CO adsorbed on TiN(111), with a full layer of O in the places of the next N (coverage 1.08 per nm², intact) was studied in r2SCAN+rVV10 (remark: an idealized termination), where its net atoms-in-molecules (Bader) charge on the adsorbate equals 0.00 e and its adsorbate-induced work function change equals 0.00 eV. C2H4 adsorbed on the hydroxylated monoclinic HfO2 (-111) surface (2.3 terminal OH/nm² and 2.3 bridging OH/nm²) (molecular adsorption, coverage 0.76 nm⁻²) was studied in r2SCAN+rVV10, where its net atoms-in-molecules (Bader) charge on the adsorbate equals 0.03 e and its adsorption-induced vacuum level shift equals -0.12 eV. a trimethylindium molecule adsorbed on the bare (110) surface of GaAs (molecular adsorption, coverage 0.74 nm⁻²) was studied in r2SCAN+rVV10 (remark: partly dissociated, with a bond stretched by over 18%; at best metastable, as a reacted form is lower in r2SCAN+rVV10), where its net atoms-in-molecules (Bader) charge on the adsorbate equals 0.04 e and its adsorption-induced vacuum level shift equals -0.58 eV. Within rev-vdW-DF2, CH3C(C)CH adsorbed on Si-terminated Mo5Si3(110) is found to have a net QTAIM charge on the adsorbate of -1.94 e, a work function change upon adsorption at one adsorbate per 1.01 nm² of -0.54 eV and a largest harmonic frequency of the adsorbed species of 3025 cm⁻¹. Within rev-vdW-DF2, the CH3CH2CH2CH2/Ru(0001) adsorption system is found to have a net QTAIM charge on the adsorbate of -0.23 e, a work function change upon adsorption at one adsorbate per 1.02 nm² of -0.82 eV and a largest harmonic frequency of the adsorbed species of 3015 cm⁻¹. MoCl5 adsorbed on amorphous Si2N2O with 1.7 NH2, 3.4 OH and 3.4 NH per nm² (coverage 0.85 per nm², intact) was studied in r2SCAN+rVV10 (remark: one small patch, and a learned potential made the glass; the surface is metastable, as it has a lower form; a bond of the surface opens), where its net atoms-in-molecules (Bader) charge on the adsorbate equals -0.55 e, its adsorption-induced vacuum level shift equals 1.02 eV and its adsorbate spin magnetic moment from Hirshfeld partitioning (absolute value) equals 1.05 Bohr magnetons. Within rev-vdW-DF2, the CHCC/Ir(211) adsorption system is found to have a net QTAIM charge on the adsorbate of -0.58 e, a work function change upon adsorption at one adsorbate per 1.09 nm² of -0.33 eV and a largest harmonic frequency of the adsorbed species of 3121 cm⁻¹. PH3 adsorbate on a fluorinated α-Al2O3(0001) slab, 15.3 bridging F atoms/nm² (molecular adsorption, coverage 0.73 nm⁻²) was studied in r2SCAN+rVV10, where its net atoms-in-molecules (Bader) charge on the adsorbate equals 0.02 e and its adsorption-induced vacuum level shift equals -0.04 eV. Within rev-vdW-DF2, Pt(MeCp)(CH3) adsorbed on Si-terminated PtSi(011) (axes b < a < c) is found to have a net QTAIM charge on the adsorbate of -0.75 e, a work function change upon adsorption at one adsorbate per 1.58 nm² of -0.62 eV and a largest harmonic frequency of the adsorbed species of 3114 cm⁻¹. adsorbed BC on Si-terminated C54-TiSi2(111) was studied in rev-vdW-DF2, where its net QTAIM charge on the adsorbate equals -2.37 e, its work function change upon adsorption at one adsorbate per 1.36 nm² equals 0.02 eV and its largest harmonic frequency of the adsorbed species equals 975 cm⁻¹. Hf(OMe)4 adsorbed on β-Si3N4(0001) with 6.0 NH2 and 6.0 NH per nm² (molecular adsorption, coverage 0.67 nm⁻²) was studied in r2SCAN+rVV10, where its net atoms-in-molecules (Bader) charge on the adsorbate equals -0.08 e and its adsorption-induced vacuum level shift equals 0.24 eV. 3-hexyne adsorbed on bare RuO2(110) (coverage 0.85 per nm², intact) was studied in r2SCAN+rVV10 (remark: the slab's magnetism is unchecked; the slab's magnetism is probably much exaggerated), where its net atoms-in-molecules (Bader) charge on the adsorbate equals 1.34 e, its adsorbate-induced work function change equals -1.15 eV and its adsorbate spin magnetic moment from Hirshfeld partitioning (absolute value) equals 0.08 Bohr magnetons. AlH3F adsorbed on Al-terminated RuAl(100) was studied in rev-vdW-DF2, where its net QTAIM charge on the adsorbate equals -1.22 e, its work function change upon adsorption at one adsorbate per 1.07 nm² equals 0.40 eV and its largest harmonic frequency of the adsorbed species equals 1331 cm⁻¹. Within r2SCAN+rVV10, CH2F2 adsorbed on the clean anatase TiO2(101) surface (molecular adsorption, coverage 0.86 nm⁻²) is found to have a net atoms-in-molecules (Bader) charge on the adsorbate of 0.01 e and an adsorption-induced vacuum level shift of -0.05 eV. the CH3C(O)O/Mo(111) adsorption system was studied in rev-vdW-DF2, where its net QTAIM charge on the adsorbate equals -0.73 e, its work function change upon adsorption at one adsorbate per 1.2 nm² equals -0.49 eV and its largest harmonic frequency of the adsorbed species equals 3069 cm⁻¹. Ta((CH3)3CN)(N(CH3)2)3(NH) adsorbed on N-terminated ε-TaN(10-11) was studied in rev-vdW-DF2, where its net QTAIM charge on the adsorbate equals -1.13 e, its work function change upon adsorption at one adsorbate per 1.96 nm² equals -0.54 eV and its largest harmonic frequency of the adsorbed species equals 3357 cm⁻¹. Within rev-vdW-DF2, adsorbed CH3N on silicon-terminated MoSi2(10-11) (hexagonal polymorph) is found to have a net QTAIM charge on the adsorbate of -1.38 e, a work function change upon adsorption at one adsorbate per 1.07 nm² of -0.41 eV and a largest harmonic frequency of the adsorbed species of 3009 cm⁻¹. atomic H adsorbed on Al/Ni-terminated NiAl(110) precovered with 7.5 Al(CH3) per nm² (periodic surface cell of 0.94 square nanometres) was studied in rev-vdW-DF2, where its net QTAIM charge on the adsorbate equals -0.33 e, its change in work function due to adsorption equals -0.02 eV and its largest harmonic frequency of the adsorbed species equals 1118 cm⁻¹. Within rev-vdW-DF2, SiH3SiH2SiH2 adsorption on Si-terminated MnP-type RhSi(011), axes ordered b < a < c is found to have a net QTAIM charge on the adsorbate of 0.36 e, a work function change upon adsorption at one adsorbate per 1.58 nm² of -0.08 eV and a largest harmonic frequency of the adsorbed species of 2112 cm⁻¹. SiClN(CH3)2 on Co/Si-terminated CoSi(100) was studied in rev-vdW-DF2, where its net QTAIM charge on the adsorbate equals -0.10 e, its work function change upon adsorption at one adsorbate per 1.17 nm² equals -0.54 eV and its largest harmonic frequency of the adsorbed species equals 3025 cm⁻¹. the CH3NCHO/Cu(111) adsorption system was studied in rev-vdW-DF2, where its net QTAIM charge on the adsorbate equals -0.55 e, its work function change upon adsorption at one adsorbate per 0.9 nm² equals -0.56 eV and its largest harmonic frequency of the adsorbed species equals 2979 cm⁻¹. atomic H adsorbed on clean Ni(100) (coverage of 1.04 nm⁻²) was studied in r2SCAN+rVV10, where its net atoms-in-molecules (Bader) charge on the adsorbate equals -0.29 e, its adsorbate-induced work function change equals 0.00 eV and its adsorbate spin magnetic moment from Hirshfeld partitioning (absolute value) equals 0.02 Bohr magnetons. Within rev-vdW-DF2, SiClN(C(CH3)(NCH3))(CH3) adsorbed on Sc/Si-terminated ScSi(010) (axes c < a < b) (remark: the program warned about an electronic state; some starts fell apart, so it may be short-lived) is found to have a net QTAIM charge on the adsorbate of -1.75 e, a work function change upon adsorption at one adsorbate per 1.16 nm² of 0.49 eV and a largest harmonic frequency of the adsorbed species of 3000 cm⁻¹. Within rev-vdW-DF2, atomic O adsorbed on Rh(111) precovered with 10.2 O per nm² (1.57 nm² cell) is found to have a net QTAIM charge on the adsorbate of -0.68 e, a change in work function due to adsorption of 0.08 eV and a largest harmonic frequency of the adsorbed species of 521 cm⁻¹.